Computed values

Crystal; System; Theory; Remark; Lower end of the Ru–Ru bond-length range [angstrom]; d_max(Ru–Ru) [angstrom]; Ru(surface)-Mo(adsorbate) bond distance [angstrom]
Ru(0001) slab with an ordered (2×2) overlayer of O adatoms in threefold hcp positions (¼ monolayer); "surface Ru atom (bonded to 9 Ru, and to Mo of the adsorbate; 1.1 Å below the adsorbate-free surface's top heavy atom) beside intact adsorbed Mo(C6H6)2, coverage 0.99 per nm²"; r2SCAN+rVV10; "partly dissociated, with a bond stretched by over 18%; at best metastable, as a reacted form is lower; a bond of the surface opens"; 2.54; 2.93; 2.26